When Ge5SiN8 (space group F-43m) (+2% biaxial strain in the (111) plane) is calculated with DFT-PBE, the electron effective mass is 0.34 electron masses.
We ran DFT-PBE on InGaAlP3 (space group P3m1) and found that its electron effective mass is 0.11 electron masses.